PBEsol predicts that orthorhombic Sc$_2$In$_3$AlN$_6$ (space group Amm2) (uniaxial strain ∥ [010]: -3%) has an orientationally averaged effective hole mass (harmonic average) of 0.558 m_e, a strain energy E$_s$ of 8.318 meV per atom and a uniaxial stress σ (positive in tension) of -7.881 GPa.
Experimentally, unstrained AgBr (Fm-3m) has a hole mass of 0.79 m_e (single crystal, polaron mass; one of two values from band anisotropy, cyclotron resonance). LDA predicts that zinc-blende AgBr (biaxial ε$_∥$ = +0.5%, (001) plane) has an orientationally averaged effective hole mass (harmonic average) of 0.492 m_e.
PBEsol gives Zn2Sc2S5 (space group P-3m1) an orientationally averaged effective hole mass (harmonic average) of 1.006 m_e.
PBE+D3(BJ) predicts that monoclinic W$_4$S$_5$Te$_3$ (space group Cm) (biaxial ε$_∥$ = -1.2%, (100) plane) has an orientationally averaged effective hole mass (harmonic average) of 1.767 m_e, a strain energy E$_s$ of 4.253 meV per atom and a mean in-plane normal stress in the tension-positive convention of -2.879 GPa.
PBE predicts that orthorhombic Li$_2$Cu$_2$NCl (space group Immm) (biaxial ε$_∥$ = +0.5%, (010) plane) has an orientationally averaged effective hole mass (harmonic average) of 1.464 m_e.
r2SCAN predicts that trigonal Zr$_2$N$_2$S (space group P$\bar{3}$m1) (biaxial ε$_∥$ = +2.4%, (11$\bar{2}$0) plane) has an orientationally averaged effective hole mass (harmonic average) of 0.457 m_e, a strain energy E$_s$ of 13.83 meV per atom and a mean in-plane normal stress in the tension-positive convention of 6.407 GPa.
LDA predicts that orthorhombic BaSrTi$_2$O$_6$ (space group Pmm2) (+2.4% uniaxial deformation along [001], cell otherwise fixed) (remark: doubtful) has an orientationally averaged effective hole mass (harmonic average) of 1.226 m_e.
GFN1-xTB (tight binding) gives SnSi7C8 (space group R3m) an orientationally averaged effective hole mass (harmonic average) of 1.447 m_e.
PBEsol predicts that orthorhombic HfTi$_3$O$_8$ (space group C222) (remark: doubtful) has an orientationally averaged effective hole mass (harmonic average) of 2.462 m_e.
GLLB-SC gives a sheet of AlSe (-0.75% uniaxial strain along a shortest lattice vector) an orientationally averaged effective hole mass (harmonic average) of 0.781 m_e.
PBE+D3(BJ) predicts that 1T-HfS2 (space group P-3m1) (+1.5% biaxial strain in the (0001) plane) has an orientationally averaged effective hole mass (harmonic average) of 0.663 m_e, a strain energy E$_s$ of 4.306 meV per atom and a mean in-plane normal stress in the tension-positive convention of 2.408 GPa.
PBE gives monoclinic ZnCdSn$_2$O$_6$ (space group Cm) (uniaxial strain ∥ [001]: -1.5%) (remark: doubtful) an orientationally averaged effective hole mass (harmonic average) of 1.922 m_e.
PBEsol gives tetragonal Ca$_3$ZrHf$_2$O$_9$ (space group P4/mmm) an orientationally averaged effective hole mass (harmonic average) of 1.284 m_e.
PBE gives monoclinic YScIn$_2$N$_4$ (space group Cm) (remark: doubtful) an orientationally averaged effective hole mass (harmonic average) of 0.583 m_e.
PBEsol predicts that cubic Cs$_4$ZnCl$_6$ (space group Im$\bar{3}$m) has an orientationally averaged effective hole mass (harmonic average) of 2.646 m_e, a VRH shear modulus G of 7.82 GPa, a modulus of elasticity (Hill average) of 19.37 GPa, an elastic constant C$_{11}$ of 20.27 GPa and an elastic constant C$_{12}$ of 8.39 GPa.
PBE predicts that rhombohedral Ge$_2$SeTe (space group R$\bar{3}$m) (remark: doubtful: the gap is so narrow that the bands may be inverted) has an orientationally averaged effective hole mass (harmonic average) of 0.039 m_e.
PBE predicts that orthorhombic ZrO$_2$ (space group Pca2$_1$) (biaxial ε$_∥$ = -0.5%, (001) plane) has an orientationally averaged effective hole mass (harmonic average) of 1.905 m_e, a strain energy E$_s$ of 0.711 meV per atom and a mean in-plane normal stress in the tension-positive convention of -1.965 GPa.
PBE+D3 gives trigonal InGa$_3$TeSe$_3$ (space group P3m1) ([1$\bar{1}$00], [11$\bar{2}$0] shear strain component = +1.2%) (remark: doubtful: the gap is so narrow that the bands may be inverted) an orientationally averaged effective hole mass (harmonic average) of 0.093 m_e.
PBEsol predicts that monoclinic BaPO$_3$ (space group P2$_1$/c) (uniaxial strain ∥ [100]: +1.5%) has an orientationally averaged effective hole mass (harmonic average) of 3.111 m_e, a strain energy E$_s$ of 0.436 meV per atom and a uniaxial stress σ (positive in tension) of 0.588 GPa.
PBEsol predicts that Sr2CdTeO6 (space group C2/m) (remark: doubtful) has an orientationally averaged effective hole mass (harmonic average) of 1.450 m_e.
Experimentally, unstrained Se (trigonal, P3121) has a hole mass of 1.4 m_e (density-of-states). PBE+D3(BJ) predicts that trigonal Se (space group P3$_2$21) (biaxial ε$_∥$ = +1.6%, (0001) plane) has an orientationally averaged effective hole mass (harmonic average) of 0.260 m_e, a strain energy E$_s$ of 0.943 meV per atom and a mean in-plane normal stress in the tension-positive convention of 0.434 GPa.
PBEsol predicts that tetragonal SrLaGaO$_4$ (space group I4mm) (ε$_{biax}$ = +1.5% in the (110) plane, all other strains zero) (remark: doubtful) has an orientationally averaged effective hole mass (harmonic average) of 2.483 m_e.
AM05 gives cubic KLaTi$_2$O$_6$ (space group Fm$\bar{3}$m) (remark: doubtful) an orientationally averaged effective hole mass (harmonic average) of 1.219 m_e.
PBEsol predicts that Sc2InGa2N5 (space group R-3m) (on the lattice of Sc2InAl2N5) (remark: doubtful) has an orientationally averaged effective hole mass (harmonic average) of 0.466 m_e.